DFT results

- In–N bond cleavage in InF<sub>2</sub>(H<sub>2</sub>O)-NHIn(OH)<sub>2</sub>(H<sub>2</sub>O) (a cluster model of InN) by OH⁻ in aqueous solution, microsolvated by 3 additional H2O, c(etchant) = 1 mol/L, bond hydrolysis: r²SCAN-D4/SMD//B3LYP-D4 (remark: this method missed its lab check; the change with temperature is unreliable; the metal has fewer neighbors than in many solids, so may react far more easily than its film; the metal may hold too few waters; ωB97M-V's barriers on metals are below measured ones; forms with a further bridge, which can be much lower, were left out) decadic logarithm of the Eyring–Polanyi rate per bond in s⁻¹ at 80 °C with etchant at 1 mol dm⁻³ 4.1